First-principles data

KPdO<sub>6</sub>Br (space group P312, #149) by BEEF-vdW → calculated band gap 1.3 eV
ordered Mg<sub>0.75</sub>Zn<sub>0.25</sub>O (space group C2/m, #12) by DD-r2SCANH → calculated band gap 6.7 eV
HT-TiPtGe (space group Pnma, #62) by DFT (LDA) → density of states within about 0.4 eV of the Fermi level 0.446 states/eV per atom
Ba<sub>2</sub>AuP (space group R3m, #160) by DFT (PBEsol) → transverse speed of sound in a polycrystal 1.522 km/s, elastic Debye temperature 154.8 K